First-principles data

Within r2SCAN, Al substituting for Cu at the coincidence interface of Al-terminated θ-CuAl2(001) with O-terminated α-quartz SiO2(0001) (one antisite atom per 1.08 nm², matched at 3:5 surface cells, rotated by 15°, SiO2 strained by 3.5% and -0.4%) (remark: not checked against measurements; an idealized interface, with no sites tried inside the SiO2; the partner has distorted; the conductor would break within itself first; the fracture surfaces are metastable; the bare oxygen-rich face may have a lower form) is found to have a free-surface segregation energy of an antisite atom in CuAl2, segregated to the CuAl2 fracture surface (negative if bound) of -0.09 eV. Cu substituting for Al at the coincidence interface of Al-terminated θ-CuAl2(001) with two sheets of graphene (one antisite atom per 1.08 nm², matched at 3:20 surface cells, rotated by 15°, graphene strained by 3.5% and -0.4%) was studied in r2SCAN+rVV10 (remark: not checked against measurements; an idealized interface, with no sites tried inside the graphene), where its free-surface segregation energy of an antisite atom in CuAl2, segregated to the CuAl2 fracture surface (negative if bound) equals -0.16 eV.